{"formula": "kesterite Cu₂MgSnSe₄", "xc": "r2SCAN+rVV10", "net magnetization [Bohr magnetons per atom]": 0.00}
{"formula": "β-HgS", "xc": "HSEsol", "net magnetization [Bohr magnetons per atom]": 0.00}
{"formula": "CuAu-ordered InGaP2", "sg": "P-4m2", "xc": "DFT-r2SCAN", "net magnetization [Bohr magnetons per atom]": 0.00}
{"formula": "Li₂Ho₂Zn₁₅", "sg": "R3̄m", "xc": "r2SCAN+rVV10", "remark": "4f moments left out", "net magnetization [Bohr magnetons per atom]": 0.00}
{"formula": "Mg₄Ag₃Sn", "sg": "R3̄m", "xc": "DFT-r2SCAN", "net magnetization [Bohr magnetons per atom]": 0.00}
{"formula": "Zn₂SiO₄-IV", "xc": "DFT-HSE06", "net magnetization [Bohr magnetons per atom]": 0.00}
{"formula": "HfZrN₂", "sg": "R3̄m", "xc": "revTPSS", "net magnetization [Bohr magnetons per atom]": 0.00}
{"formula": "Pd13Ga2", "sg": "C2/m", "xc": "DFT-r2SCAN", "net magnetization [Bohr magnetons per atom]": 0.00}
{"formula": "CuGeAsSe", "sg": "R3m", "xc": "r2SCAN+rVV10", "net magnetization [Bohr magnetons per atom]": 0.00}
{"formula": "ScMoO2", "sg": "C2/c", "xc": "r2SCAN+U", "net magnetization [Bohr magnetons per atom]": 0.00}
{"formula": "RbAg₃S₂", "sg": "C2/m", "xc": "DFT-r2SCAN", "net magnetization [Bohr magnetons per atom]": 0.00}
{"formula": "Al₁₆BAs₁₅S₄₈", "sg": "Cm", "xc": "optB86b-vdW", "net magnetization [Bohr magnetons per atom]": 0.00}